DFT results

According to r2SCAN+rVV10, a surface Mo atom (bonded to O and 10 Mo, and to O of the adsorbate; 1.1 Å below the adsorbate-free surface's top heavy atom) beside intact adsorbed Mo(CO)6 on Mo(110)-(2×1) with 0.5 ML of O in threefold hollow sites (adsorbate coverage of 0.89 per nm²) (remark: at best metastable, as a reacted form is lower) has a bond length Mo-O of 2.05 Å, a shortest bond length Mo-Mo of 2.61 Å, a longest bond length Mo-Mo of 3.21 Å and a bond length Mo-O (to the adsorbate) of 2.40 Å.